First-principles data

DFT (r2SCAN) gives the (210) surface of LaRhO3 (space group Pnma) a surface energy of 1.67 J/m².

DFT (r2SCAN) predicts that a (110)-oriented surface of Al16Fe3Y4 (space group #123) has a surface energy of 1.51 J/m².

DFT (r2SCAN) gives a (0001)-oriented surface of Nb5S8 (space group #194) a surface energy of 0.90 J/m².

DFT (r2SCAN) predicts that a (11-1)-oriented surface of RuInO4 (space group #14) has a surface energy of 0.97 J/m².

DFT (r2SCAN) predicts that a (102)-oriented surface of thorium diarsenide (space group #62) has a surface energy of 0.91 J/m².

r²SCAN+rVV10 gives a (211)-oriented surface of AlKTe2 (space group #140) a surface energy of 0.38 J/m².

DFT (r2SCAN) gives the (111) surface of HfMoN2 (space group Pnma) a surface energy of 2.08 J/m².

DFT (r2SCAN) gives a (321)-oriented surface of GaTl2Ho5 (space group #140) a surface energy of 1.16 J/m².

DFT (r2SCAN) gives the (001) surface of ScPtCu2 (space group P4/mmm) (remark: perhaps lowered by a distortion) a surface energy of 1.26 J/m².

DFT (r2SCAN) predicts that the (101) surface of Cu19Sn16 (space group P1) has a surface energy of 0.87 J/m².

DFT (r2SCAN) gives a (001)-oriented surface of Sn2Al3Fe3 (space group #2) a surface energy of 0.87 J/m².

r²SCAN+rVV10 predicts that a (10-11)-oriented surface of cobalt arsenide (space group #194) has a surface energy of 1.48 J/m².